First-principles data

[r²SCAN] μ-Nb6Fe7 in R-3m: principal plasma energy ratio ħω_p,mid/ħω_p,max = 1, flat-surface absorptance averaged over the solar spectrum = 36 %, visible light transmittance of a film 10 nm thick = 14.3 %, −ε′/ε″ (555 nm) = 0.22, power reflection coefficient at 555 nm = 63 %, difference in %R between polarizations (λ = 555 nm) = 3 points
[r2SCAN+rVV10] Y2CuGe4 in Amm2: principal plasma energy ratio ħω_p,mid/ħω_p,max = 0.93, flat-surface absorptance averaged over the solar spectrum = 43 %, visible light transmittance of a film 10 nm thick = 22 %, −ε′/ε″ (1550 nm) = 0.28, power reflection coefficient at 1550 nm = 68 %, difference in %R between polarizations (λ = 1550 nm) = 14 points
[r²SCAN] La4Cu2O in I4/mmm: principal plasma energy ratio ħω_p,mid/ħω_p,max = 1, flat-surface absorptance averaged over the solar spectrum = 44 %, visible light transmittance of a film 10 nm thick = 29 %, −ε′/ε″ (633 nm) = 0.18, power reflection coefficient at 633 nm = 56 %, difference in %R between polarizations (λ = 633 nm) = 7 points
[r²SCAN] Lu2CoAl3 in P63/mmc: principal plasma energy ratio ħω_p,mid/ħω_p,max = 1, flat-surface absorptance averaged over the solar spectrum = 43 %, visible light transmittance of a film 10 nm thick = 21 %, −ε′/ε″ (633 nm) = 0.00, power reflection coefficient at 633 nm = 53 %, difference in %R between polarizations (λ = 633 nm) = 2 points
[r²SCAN] Mo12NiSi3 in Pmmm: principal plasma energy ratio ħω_p,mid/ħω_p,max = 0.99, flat-surface absorptance averaged over the solar spectrum = 35 %, visible light transmittance of a film 200 nm thick = 0.00 %, −ε′/ε″ (555 nm) = 0.00, power reflection coefficient at 555 nm = 60 %, difference in %R between polarizations (λ = 555 nm) = 2 points
[r²SCAN] Hf5Rh2In4 in Pbam: principal plasma energy ratio ħω_p,mid/ħω_p,max = 0.41, flat-surface absorptance averaged over the solar spectrum = 43 %, visible light transmittance of a film 200 nm thick = 0.00 %, −ε′/ε″ (555 nm) = 0.00, power reflection coefficient at 555 nm = 55 %, difference in %R between polarizations (λ = 555 nm) = 2 points
[r²SCAN] Sc2In3Al in Cmmm: principal plasma energy ratio ħω_p,mid/ħω_p,max = 0.81, flat-surface absorptance averaged over the solar spectrum = 39 %, visible light transmittance of a film 200 nm thick = 0.00 %, −ε′/ε″ (555 nm) = 0.15, power reflection coefficient at 555 nm = 58 %, difference in %R between polarizations (λ = 555 nm) = 9 points
[r²SCAN] TiTa2Mo in Immm: principal plasma energy ratio ħω_p,mid/ħω_p,max = 0.80, flat-surface absorptance averaged over the solar spectrum = 37 %, visible light transmittance of a film 200 nm thick = 0.00 %, −ε′/ε″ (555 nm) = 0.00, power reflection coefficient at 555 nm = 50 %, difference in %R between polarizations (λ = 555 nm) = 10 points
[r²SCAN] SrCu9Ge4 in I4/mcm: principal plasma energy ratio ħω_p,mid/ħω_p,max = 1, flat-surface absorptance averaged over the solar spectrum = 37 %, visible light transmittance of a film 10 nm thick = 19 %, −ε′/ε″ (633 nm) = 0.27, power reflection coefficient at 633 nm = 65 %, difference in %R between polarizations (λ = 633 nm) = 8 points
[r²SCAN] cubic perovskite BaMoO3: principal plasma energy ratio ħω_p,mid/ħω_p,max = 0.37, flat-surface absorptance averaged over the solar spectrum = 51 %, visible light transmittance of a film 10 nm thick = 75 %, −ε′/ε″ (633 nm) = 1.05, power reflection coefficient at 633 nm = 61 %, redness minus yellowness (a* − b*) = -74.5
[r²SCAN] Y2ScGe2 in P4/mbm: principal plasma energy ratio ħω_p,mid/ħω_p,max = 1, flat-surface absorptance averaged over the solar spectrum = 53 %, visible light transmittance of a film 10 nm thick = 29 %, −ε′/ε″ (633 nm) = 0.00, power reflection coefficient at 633 nm = 45 %, difference in %R between polarizations (λ = 633 nm) = 3 points
[r²SCAN] FeCo4Ga in C2/m: principal plasma energy ratio ħω_p,mid/ħω_p,max = 0.99, flat-surface absorptance averaged over the solar spectrum = 35 %, visible light transmittance of a film 200 nm thick = 0.00 %, −ε′/ε″ (555 nm) = 0.24, power reflection coefficient at 555 nm = 54 %, difference in %R between polarizations (λ = 555 nm) = 3 points
[r²SCAN] MgPdAu4 in C2/m: principal plasma energy ratio ħω_p,mid/ħω_p,max = 0.97, flat-surface absorptance averaged over the solar spectrum = 30 %, visible light transmittance of a film 10 nm thick = 36 %, −ε′/ε″ (633 nm) = 0.76, power reflection coefficient at 633 nm = 64 %, difference in %R between polarizations (λ = 633 nm) = 5 points
[r²SCAN] Nb2Si in I4/mcm: principal plasma energy ratio ħω_p,mid/ħω_p,max = 0.72, flat-surface absorptance averaged over the solar spectrum = 42 %, visible light transmittance of a film 10 nm thick = 17.9 %, −ε′/ε″ (555 nm) = 0.00, power reflection coefficient at 555 nm = 54 %, difference in %R between polarizations (λ = 555 nm) = 8 points
[r2SCAN+rVV10] Ti3ZnN in Cmcm: principal plasma energy ratio ħω_p,mid/ħω_p,max = 0.63, flat-surface absorptance averaged over the solar spectrum = 46 %, visible light transmittance of a film 10 nm thick = 26 %, −ε′/ε″ (633 nm) = 0.00, power reflection coefficient at 633 nm = 55 %, difference in %R between polarizations (λ = 633 nm) = 5 points
[r²SCAN] Ta2W5 in R-3m: principal plasma energy ratio ħω_p,mid/ħω_p,max = 1, flat-surface absorptance averaged over the solar spectrum = 37 %, visible light transmittance of a film 200 nm thick = 0.00 %, −ε′/ε″ (555 nm) = 0.00, power reflection coefficient at 555 nm = 56 %, difference in %R between polarizations (λ = 555 nm) = 1 points
[r²SCAN] LiTm2Rh3 in P-3m1: principal plasma energy ratio ħω_p,mid/ħω_p,max = 1, flat-surface absorptance averaged over the solar spectrum = 38 %, visible light transmittance of a film 200 nm thick = 0.00 %, −ε′/ε″ (555 nm) = 0.44, power reflection coefficient at 555 nm = 58 %, difference in %R between polarizations (λ = 555 nm) = 0 points
[r2SCAN+rVV10] Ni3TeSe in P21/m: principal plasma energy ratio ħω_p,mid/ħω_p,max = 0.83, flat-surface absorptance averaged over the solar spectrum = 42 %, visible light transmittance of a film 10 nm thick = 39 %, −ε′/ε″ (633 nm) = 0.54, power reflection coefficient at 633 nm = 60 %, difference in %R between polarizations (λ = 633 nm) = 9 points
[r²SCAN] MnP-type NiSi in Pnma: principal plasma energy ratio ħω_p,mid/ħω_p,max = 0.96, flat-surface absorptance averaged over the solar spectrum = 47 %, visible light transmittance of a film 10 nm thick = 21.8 %, −ε′/ε″ (555 nm) = 0.00, power reflection coefficient at 555 nm = 51 %, difference in %R between polarizations (λ = 555 nm) = 6 points
[r2SCAN+rVV10] Lu6FeBi2 in P-62m: principal plasma energy ratio ħω_p,mid/ħω_p,max = 0.93, flat-surface absorptance averaged over the solar spectrum = 51 %, visible light transmittance of a film 10 nm thick = 32 %, −ε′/ε″ (633 nm) = 0.00, power reflection coefficient at 633 nm = 42 %, difference in %R between polarizations (λ = 633 nm) = 8 points
[r2SCAN+rVV10] Ta5W in C2/m: principal plasma energy ratio ħω_p,mid/ħω_p,max = 0.95, flat-surface absorptance averaged over the solar spectrum = 34 %, visible light transmittance of a film 10 nm thick = 33 %, −ε′/ε″ (1064 nm) = 2.66, power reflection coefficient at 1064 nm = 90 %, difference in %R between polarizations (λ = 1064 nm) = 2 points
[r²SCAN] ZrTa2N in P4/nmm: principal plasma energy ratio ħω_p,mid/ħω_p,max = 1, flat-surface absorptance averaged over the solar spectrum = 38 %, visible light transmittance of a film 10 nm thick = 29 %, −ε′/ε″ (633 nm) = 0.47, power reflection coefficient at 633 nm = 59 %, difference in %R between polarizations (λ = 633 nm) = 12 points
[r²SCAN] Ti3SiN2 in P63/mmc: principal plasma energy ratio ħω_p,mid/ħω_p,max = 1, flat-surface absorptance averaged over the solar spectrum = 35 %, visible light transmittance of a film 10 nm thick = 24 %, −ε′/ε″ (532 nm) = 0.45, power reflection coefficient at 532 nm = 60 %, difference in %R between polarizations (λ = 532 nm) = 7 points
[r2SCAN+rVV10] Bi2In2Te5 in P-3m1: principal plasma energy ratio ħω_p,mid/ħω_p,max = 1, flat-surface absorptance averaged over the solar spectrum = 43 %, visible light transmittance of a film 10 nm thick = 14 %, −ε′/ε″ (1550 nm) = 0.00, power reflection coefficient at 1550 nm = 43 %, difference in %R between polarizations (λ = 1550 nm) = 12 points
[r²SCAN] CaSb3O6 in R-3 (remark: only rough, in a semimetal): principal plasma energy ratio ħω_p,mid/ħω_p,max = 0.98
[r²SCAN] ZrMoN in P4/nmm: principal plasma energy ratio ħω_p,mid/ħω_p,max = 1, flat-surface absorptance averaged over the solar spectrum = 48 %, visible light transmittance of a film 200 nm thick = 0.00 %, −ε′/ε″ (555 nm) = 0.00, power reflection coefficient at 555 nm = 40 %, difference in %R between polarizations (λ = 555 nm) = 4 points
[r²SCAN] Zr23S32 in P1: principal plasma energy ratio ħω_p,mid/ħω_p,max = 0.98, flat-surface absorptance averaged over the solar spectrum = 52 %, visible light transmittance of a film 10 nm thick = 54 %, −ε′/ε″ (633 nm) = 0.33, power reflection coefficient at 633 nm = 48 %, difference in %R between polarizations (λ = 633 nm) = 22 points
[r²SCAN] Er4GaTe3 in Cmmm: principal plasma energy ratio ħω_p,mid/ħω_p,max = 0.93, flat-surface absorptance averaged over the solar spectrum = 61 %, visible light transmittance of a film 10 nm thick = 51 %, −ε′/ε″ (300 nm) = 0.00, power reflection coefficient at 300 nm = 31 %, difference in %R between polarizations (λ = 300 nm) = 2 points
[r²SCAN] Ru4Al3B2 in P4/mmm: principal plasma energy ratio ħω_p,mid/ħω_p,max = 0.67, flat-surface absorptance averaged over the solar spectrum = 52 %, visible light transmittance of a film 200 nm thick = 0.00 %, −ε′/ε″ (555 nm) = 0.00, power reflection coefficient at 555 nm = 42 %, difference in %R between polarizations (λ = 555 nm) = 1 points
[r²SCAN] HfSb2 in P4/nmm: principal plasma energy ratio ħω_p,mid/ħω_p,max = 1, flat-surface absorptance averaged over the solar spectrum = 46 %, visible light transmittance of a film 10 nm thick = 17 %, −ε′/ε″ (633 nm) = 0.00, power reflection coefficient at 633 nm = 57 %, difference in %R between polarizations (λ = 633 nm) = 11 points
[r²SCAN] Ti2W2C3 in C2/m: principal plasma energy ratio ħω_p,mid/ħω_p,max = 0.97, flat-surface absorptance averaged over the solar spectrum = 46 %, visible light transmittance of a film 10 nm thick = 21 %, −ε′/ε″ (633 nm) = 0.00, power reflection coefficient at 633 nm = 52 %, difference in %R between polarizations (λ = 633 nm) = 3 points
[r2SCAN+rVV10] SrZr4Te8 in C2/m: principal plasma energy ratio ħω_p,mid/ħω_p,max = 0.98, flat-surface absorptance averaged over the solar spectrum = 67 %, visible light transmittance of a film 200 nm thick = 2 %, −ε′/ε″ (555 nm) = 0.00, power reflection coefficient at 555 nm = 21 %, difference in %R between polarizations (λ = 555 nm) = 7 points